Simulation summary

With DFT (LDA), we obtain for ordered TaSe1.5Te0.5 (P3m1, trigonal) a density of states within about 0.4 eV of the Fermi level of 0.586 states/eV per atom.
With PBE+D3(BJ), we obtain for P at the S position (P_S) (site 4 of 4) in ZrSnS4 (P3m1, trigonal) (1 out of 16) a lattice constant a of 3.645 Å, a lattice constant c of 11.61 Å, a mean distance from the doped site to its 3 nearest neighbours of 2.626 Å and a change in volume per atom of -0.495 %.
With PET-OMAD-S (machine-learned potential), we obtain for Hf at the La position (Hf_La) in lanthanum hexaboride (LaB6) (Pm-3m, cubic) (1 out of 4) a substitution energy of 2.11 eV.
With DFT (PBEsol), we obtain for the (100) surface of WMo3N2 (Imm2) (4.2 Å film) a work function of 3.97 eV.